DFT (LDA) predicts that CoIrNi2Cu8 (I4/mmm, No. 139) (remark: doubtful: it includes the strain energy of another functional's geometry) has a formation energy of 0.10 eV atom⁻¹.
AM05 predicts that Sr3InO (Pm-3m, No. 221) has a volume of 27.7 Å³ per atom.
DFT (r2SCAN) gives Mo2MnS2Se4 (P3m1, No. 156) (remark: not the ground state; doubtful: it includes the strain energy of another functional's geometry) a formation energy of -0.68 eV atom⁻¹.
optB88-vdW gives LaNiBi (P6_3/mmc, No. 194) a volume of 24.9 Å³ per atom.